Simulation summary

| Crystal | System | Theory | Shortest bond from adsorbate C to surface Cu [Å] |
|---|---|---|---|
| hexafluorobutadiene adsorbed on bare Cu(100) | coverage 0.99 per nm², intact | rev-vdW-DF2 | 1.99 |